DFT results

Task: estimate the DFT (PBE) result for the (001) face of ordered NiGe0.5Si0.5 (space group P2_1, #4) (d_slab = 4.6 Å).
Answer: density of states within about 0.2 eV of the Fermi level 0.417 states/eV per atom

Task: estimate the PBE0@PBE result for an ultrathin sheet of ordered In0.5Al0.5Se0.5Te0.5.
Answer: calculated band gap 1.92 eV

Q: What does GFN1-xTB (tight binding) give for AlGa5P2As4 (space group P1)?
A: The bulk modulus is 56 GPa.

Task: estimate the PBE+D3(BJ) result for an ultrathin sheet of SnCuO2 (space group P4mm, #99) (4 layers thick) (remark: doubtful).
Answer: density of states within about 0.2 eV of the Fermi level 0.386 states/eV per atom

As measured, undoped SiC (phase not stated) has a band gap of 3.25 eV.
Task: estimate the r2SCAN meta-GGA result for the Ga_Si defect (3-fold site) in silicon carbide (space group C2/m, #12) (1 in every 36 substituted).
Answer: calculated widest gap near the Fermi level 0.280 eV and calculated gap between filled and empty levels 0.000 eV

Q: What does DFT (PBE) give for the neutral V_As defect (site 4 of 6) in Ga4ScAlAs6 (space group Cm, #8) (relative to the pure elements, supercell of 36 atoms)?
A: The defect formation energy is 2.36 eV.

Q: What does HSE06@PBE give for the (001) face of calcium iodide (space group Pnnm, #58) (d_slab = 4.5 Å)?
A: The ionization potential is 7.42 eV.

Q: What does DFT (PBEsol) give for the (010) face of InSn (space group Cmme, #67) (d_slab = 9.3 Å)?
A: The density of states within about 0.2 eV of the Fermi level is 0.505 states/eV per atom.

Q: What does DFT (PBE) give for the (111) surface of Ni (space group Fm-3m) (18.0 Å film)?
A: The density of states within about 0.2 eV of the Fermi level is 1.664 states/eV per atom, the spin polarisation near the Fermi level is -80.09 % and the largest spin moment on one atom is 0.721 μB.

As measured, TaN (phase not stated) has a work function of 4.3 eV (film, approximate, gate metal).
Task: estimate the PW91 result for the (10-10) face of tantalum nitride (space group P-62m, #189) (d_slab = 6.0 Å).
Answer: work function 3.34 eV

Q: What does PW91 give for CoIrPt4Ni2Si8 (space group Cm, #8) (remark: doubtful: it includes the strain energy of another functional's geometry)?
A: The energy of mixing from IrPt2NiSi4 and CoPt2NiSi4 in the Pm structure is 0.620 meV/atom.

Task: estimate the r2SCAN meta-GGA result for a slab model of the (111) surface of magnesium stannide (≈12 Å thick, Mg → Hg substitution at the outermost Mg sites).
Answer: work function 4.14 eV